DFT results

tetragonal Al2 Nb1 Ni1 (100) surface (I-4m2, No. 119), slab thickness = 3.8 Å; MACE-MPA-0 (machine-learned potential); surface energy σ 1.62 J m⁻²
WMo3N4 (P-6m2), neutral Mo vacancy (site 1 of 2), 32-atom cell, from the pure elements; PET-MAD-S 1.6 (machine-learned potential); formation energy E_f 0.13 eV
diamond (carbon), B at a substitutional site, 1-in-54 replacement; PBEsol; substitution energy 1.26 eV
cubic C3 Ge5 (P-43m, No. 215); PBE; Hill-averaged shear modulus GH 93.59 GPa; modulus of elasticity (Hill average) 223.3 GPa; highest Gamma-point phonon wavenumber of the calculated cell 582.2 cm⁻¹; mixing energy relative to C and Ge in the Fd-3m structure 600.9 meV per atom; theoretical Vickers hardness (Hv, empirical model) 14.13 GPa; polycrystalline longitudinal sound velocity 6.630 km/s
cubic F8 Pb3 Sn1 (Pm-3m, No. 221); PBEsol (remark: doubtful: the cell and its end members may not have kept one structure); energy relative to the composition-weighted average of PbF₂ and SnF₂ in their Fm-3m forms 0.301 meV per atom
SnPtSe4 (P-3m1), Cr substituting for Pt, 1 in 4; rVV10; length of lattice vector a 3.874 Å; lattice parameter c 11.12 Å; ⟨dNN⟩ (dopant site, 6-fold coordination) 2.580 Å; volumetric strain based on volume per atom -0.571 %
RbKH2In2B2P4O18 (P1); RPBE (remark: doubtful: it includes the strain energy of another functional's geometry); energy relative to the composition-weighted average of KHInBP₂O₉ and RbHInBP₂O₉ in their P-1 forms 0.380 meV per atom
hexagonal C1 In1 (0001) surface (P6₃/mmc, No. 194), slab thickness = 5.0 Å; PBEsol; average nearest-neighbour interatomic distance 2.213 Å; slab thickness d between the centres of the outermost atoms 2.546 Å; minimum distance between any two atoms 2.213 Å